First-principles data

Crystal, Symmetry, System, Functional, Remark, Result
monoclinic Sc₄In₂GaAlN₈, Cm, -, DFT-PBEsol, -, formation energy from the elements -1.14 eV per atom
A15 V₃Co, -, "Vac_Co[0], Co-rich environment, 32 atoms per supercell", DFT-PBE, doubtful: it includes the strain energy of another functional's geometry, formation energy E_f 3.54 eV
monoclinic TiSnSe₂Te₂, Pm, "isolated sheet, 1 monolayer", r²SCAN+D3(BJ), doubtful, work function φ 5.47 eV
monoclinic Mo₃Al₃Si₂Ge, C2, -, WC, doubtful: it includes the strain energy of another functional's geometry, "energy of mixing ΔE_mix (reference states: MoAlGe and MoAlSi, both in space group P3212) 2.684 meV per atom"
monoclinic LaBa₂TaO₆(010) slab, C2/m, 12.1 Å thin film, DFT-PBEsol, -, calculated min. direct gap 2.517 eV
rhombohedral ZrTiN₂(10-10) slab, R-3m, 3.6 Å thin film, DFT-PBE, -, work function φ 3.69 eV
orthorhombic TaNb₂Ge₆, C222, -, r²SCAN+rVV10, -, calculated E_gap 0.00 eV
orthorhombic Ba₄ZrSnTi₂O₁₂, Pmm2, -, DFT-PBE, doubtful: it includes the strain energy of another functional's geometry, formation energy from the elements -2.88 eV per atom
tetragonal LiSc, P4/mmm, -, DFT-PBEsol, -, mass density 2.020 g/cc; mean nearest-neighbour (NN) spacing 2.957 Å; average distance between Sc and its 12 nearest neighbours 3.128 Å; average distance between Li and its 12 nearest neighbours 3.128 Å
trigonal BeZn₂S₃(11-20) slab, P3m1, 7.3 Å thin film, DFT-PBEsol, -, specific surface energy 0.50 J/m2
η-AuSn4, Ccce, "(001) surface, 9.8 Å film", DFT-PBEsol, -, work function φ 4.40 eV
monoclinic Ga₄SeS₃, Cm, "isolated sheet, 2L", r²SCAN+D3(BJ), -, cleavage energy Ecl 0.27 J/m2